DFT results

r2SCAN+U run on beta-VTeO4 finished: mass per unit volume = 4.95 g/cm³, formation energy ΔEcp relative to the most competing phases = 10 meV/atom
r2SCAN run on GaZr4Ge7 (Pmm2, no. 25) finished: mass per unit volume = 7.18 g/cm³, formation energy ΔEcp relative to the most competing phases = -7 meV/atom, crystal binding energy relative to isolated atoms = 5.03 eV/atom, Fermi-level density of states = 0.23 per eV per atom
r2SCAN run on NdB3O6 (C2/c, no. 15) finished: mass per unit volume = 4.46 g/cm³, formation energy ΔEcp relative to the most competing phases = 11 meV/atom
r2SCAN+rVV10 run on InSbBr6 (C2) finished: mass per unit volume = 4.60 g/cm³, formation energy ΔEcp relative to the most competing phases = 15 meV/atom, crystal binding energy relative to isolated atoms = 2.61 eV/atom
r2SCAN+rVV10 run on Sn2CdHgSb4 (I-4, no. 82) finished: mass per unit volume = 6.27 g/cm³, formation energy ΔEcp relative to the most competing phases = 23 meV/atom, crystal binding energy relative to isolated atoms = 2.53 eV/atom, Fermi-level density of states = 0.004 per eV per atom
r2SCANh run on TmPb2SbO6 (C2/c, no. 15) finished: mass per unit volume = 9.48 g/cm³, formation energy ΔEcp relative to the most competing phases = 22 meV/atom
r2SCAN+rVV10 run on Nb3AsTe3 (P6_3/m, no. 176) finished: mass per unit volume = 7.27 g/cm³, formation energy ΔEcp relative to the most competing phases = -11 meV/atom, crystal binding energy relative to isolated atoms = 5.05 eV/atom, Fermi-level density of states = 0.33 per eV per atom
r2SCAN run on Nb6Ba3Si4O26 (P31m, no. 157), no spin finished: mass per unit volume = 4.51 g/cm³, crystal binding energy relative to isolated atoms = 6.63 eV/atom
r2SCAN+rVV10 run on L11 CuPt finished: mass per unit volume = 15.96 g/cm³, formation energy ΔEcp relative to the most competing phases = -23 meV/atom, crystal binding energy relative to isolated atoms = 5.30 eV/atom, Fermi-level density of states = 0.38 per eV per atom; vs measured: CuPt (rhombohedral mineral, R-3m): density = 15.63 g/cm³ (calculated from X-ray cell)
r2SCAN+rVV10 run on CdMgSe2 (Pna2_1, no. 33) finished: mass per unit volume = 4.50 g/cm³, formation energy ΔEcp relative to the most competing phases = 11 meV/atom, crystal binding energy relative to isolated atoms = 3.23 eV/atom
r2SCAN run on AlZn2Nb (P4/mmm, no. 123) finished: mass per unit volume = 6.93 g/cm³, formation energy ΔEcp relative to the most competing phases = -26 meV/atom, crystal binding energy relative to isolated atoms = 3.57 eV/atom, Fermi-level density of states = 0.21 per eV per atom
r2SCAN run on InNi6Ta (P6_3/mmc, no. 194) finished: mass per unit volume = 10.99 g/cm³, formation energy ΔEcp relative to the most competing phases = 63 meV/atom, crystal binding energy relative to isolated atoms = 4.96 eV/atom, Fermi-level density of states = 0.18 per eV per atom
r2SCAN run on Ag3Au5 (Cmmm) finished: mass per unit volume = 15.61 g/cm³, formation energy ΔEcp relative to the most competing phases = 1 meV/atom, crystal binding energy relative to isolated atoms = 3.28 eV/atom, Fermi-level density of states = 0.25 per eV per atom
r2SCAN run on IrLa2O6 (P2_12_12_1, no. 19) finished: mass per unit volume = 7.11 g/cm³, formation energy ΔEcp relative to the most competing phases = 15 meV/atom, crystal binding energy relative to isolated atoms = 6.02 eV/atom
r2SCAN run on Nd4Zn3Ga (R-3m) finished: mass per unit volume = 7.03 g/cm³, formation energy ΔEcp relative to the most competing phases = 18 meV/atom, Fermi-level density of states = 1.14 per eV per atom
r2SCAN+rVV10 run on TaCuRb2Te4 (Fddd, no. 70) finished: mass per unit volume = 5.31 g/cm³, formation energy ΔEcp relative to the most competing phases = 2 meV/atom, crystal binding energy relative to isolated atoms = 3.77 eV/atom
r2SCAN run on LaCo3Ga2 (P6/mmm) finished: mass per unit volume = 8.11 g/cm³, formation energy ΔEcp relative to the most competing phases = 158 meV/atom, crystal binding energy relative to isolated atoms = 4.22 eV/atom, Fermi-level density of states = 0.71 per eV per atom
r2SCAN run on Ni7Si (Fm-3m, no. 225) finished: mass per unit volume = 8.68 g/cm³, formation energy ΔEcp relative to the most competing phases = 20 meV/atom, crystal binding energy relative to isolated atoms = 4.85 eV/atom, Fermi-level density of states = 0.85 per eV per atom
r2SCAN run on InPd3Sr2 (R-3m, no. 166) finished: mass per unit volume = 7.66 g/cm³, formation energy ΔEcp relative to the most competing phases = 20 meV/atom, Fermi-level density of states = 0.44 per eV per atom
r2SCAN+rVV10 run on Mg3Te2Se (R-3m, no. 166) finished: mass per unit volume = 4.69 g/cm³, formation energy ΔEcp relative to the most competing phases = 49 meV/atom, crystal binding energy relative to isolated atoms = 3.31 eV/atom
r2SCAN run on rock-salt GaN finished: mass per unit volume = 7.42 g/cm³, formation energy ΔEcp relative to the most competing phases = 475 meV/atom, crystal binding energy relative to isolated atoms = 3.99 eV/atom; vs measured: GaN (hexagonal, P63mc): density = 6.1 g/cm³ (293 K); GaN (wurtzite, P63mc): cohesive energy = 4.53 eV per atom
r2SCAN run on cristobalite-type BAsO4 (I-4, no. 82) finished: mass per unit volume = 3.63 g/cm³, formation energy ΔEcp relative to the most competing phases = -50 meV/atom, crystal binding energy relative to isolated atoms = 5.18 eV/atom; vs measured: density = 3.642 g/cm³ (tetragonal, calculated from X-ray cell)
optB88-vdW run on FeTi2Si2 (C2/m, no. 12) finished: mass per unit volume = 4.91 g/cm³, formation energy ΔEcp relative to the most competing phases = 28 meV/atom, Fermi-level density of states = 0.52 per eV per atom
r2SCAN run on rock-salt TiN (Fm-3m) finished: mass per unit volume = 5.42 g/cm³, formation energy ΔEcp relative to the most competing phases = -66 meV/atom, crystal binding energy relative to isolated atoms = 6.67 eV/atom, Fermi-level density of states = 0.41 per eV per atom; vs measured: density = 5.39 g/cm³, cohesive energy = 6.7 eV per atom (rock-salt)
r2SCAN+rVV10 run on Bi3Ba5O (I4/mcm, no. 140) finished: mass per unit volume = 6.40 g/cm³, formation energy ΔEcp relative to the most competing phases = 4 meV/atom, crystal binding energy relative to isolated atoms = 3.99 eV/atom
r2SCAN+rVV10 run on Sb2I2F11 (C2, no. 5) finished: mass per unit volume = 4.56 g/cm³, formation energy ΔEcp relative to the most competing phases = 6 meV/atom, crystal binding energy relative to isolated atoms = 3.33 eV/atom, Fermi-level density of states = 0.18 per eV per atom; vs measured: Sb2I2F11 (phase not stated): density = 3.92 g/cm³ (X-ray density, single crystal X-ray diffraction)
HSE06 run on Sn5Te6 (C2/m, no. 12) finished: mass per unit volume = 6.29 g/cm³, formation energy ΔEcp relative to the most competing phases = 26 meV/atom
r2SCAN+rVV10 run on GaY3S6 (Cmc2_1, no. 36) finished: mass per unit volume = 3.88 g/cm³, formation energy ΔEcp relative to the most competing phases = -10 meV/atom, crystal binding energy relative to isolated atoms = 5.49 eV/atom
r2SCAN run on Zr2Pd3Cd (P4/mmm) finished: mass per unit volume = 9.36 g/cm³, formation energy ΔEcp relative to the most competing phases = 77 meV/atom, crystal binding energy relative to isolated atoms = 4.71 eV/atom, Fermi-level density of states = 0.67 per eV per atom
r2SCAN+rVV10 run on SnSe3 (P21/m) finished: mass per unit volume = 5.42 g/cm³, formation energy ΔEcp relative to the most competing phases = 153 meV/atom, crystal binding energy relative to isolated atoms = 3.07 eV/atom, Fermi-level density of states = 0.14 per eV per atom
r2SCAN run on Ni12Ga3Sn (Im-3m) finished: mass per unit volume = 9.34 g/cm³, formation energy ΔEcp relative to the most competing phases = 12 meV/atom, crystal binding energy relative to isolated atoms = 4.46 eV/atom, Fermi-level density of states = 0.63 per eV per atom
r2SCAN run on Sc2Ba3O7 (I4/mmm, no. 139) finished: mass per unit volume = 5.39 g/cm³, formation energy ΔEcp relative to the most competing phases = 81 meV/atom, crystal binding energy relative to isolated atoms = 5.86 eV/atom, Fermi-level density of states = 0.63 per eV per atom